1. Mo₃SeBr₇ (P3m1, #156): r2SCAN+U+rVV10 layer strain when freed 0.0 %, layer spacing in the crystal 6.13 Å, shortest contact between layers 3.78 Å
2. Pd₅SnTe₂ (I4/mmm, #139): r2SCAN+rVV10 layer strain when freed 0.2 %, layer spacing in the crystal 9.83 Å, shortest contact between layers 3.75 Å
3. TaSiTe (P4/nmm): r2SCAN+rVV10 layer strain when freed 0.0 %, layer spacing in the crystal 10.18 Å, shortest contact between layers 4.18 Å
4. SrIrSi (P4/nmm, #129): r2SCAN+rVV10 layer strain when freed -0.2 %, layer spacing in the crystal 8.64 Å, shortest contact between layers 4.40 Å
5. Zr₂SbSe₂ (R3̄m, #166): r2SCAN+rVV10 layer strain when freed 0.0 %, layer spacing in the crystal 9.64 Å, shortest contact between layers 3.76 Å
6. Ba₂Rh₃ (P3̄m1, #164): r2SCAN+rVV10 layer strain when freed 0.4 %, layer spacing in the crystal 9.09 Å, shortest contact between layers 4.92 Å
7. Sr2PtGa (R3m): r2SCAN+rVV10 layer strain when freed 1.2 %, layer spacing in the crystal 8.00 Å, shortest contact between layers 4.69 Å
8. La2GeBrCl (P3m1): r2SCAN+rVV10 layer strain when freed -0.8 %, layer spacing in the crystal 9.28 Å, shortest contact between layers 3.68 Å
9. Sr2RhGa (R3m): r2SCAN+rVV10 layer strain when freed 1.5 %, layer spacing in the crystal 8.16 Å, shortest contact between layers 4.66 Å
10. Mg₂P₂Se₆ (R3̄, #148): r2SCAN+rVV10 layer strain when freed 0.0 %, layer spacing in the crystal 6.74 Å, shortest contact between layers 3.94 Å
11. Sr₂PtAl (R3m, #160): r2SCAN+rVV10 layer strain when freed 2.2 %, layer spacing in the crystal 8.29 Å, shortest contact between layers 4.67 Å
12. Pt3Bi4Te2 (P31m): r2SCAN+rVV10 layer strain when freed 0.6 %, layer spacing in the crystal 5.46 Å, shortest contact between layers 3.46 Å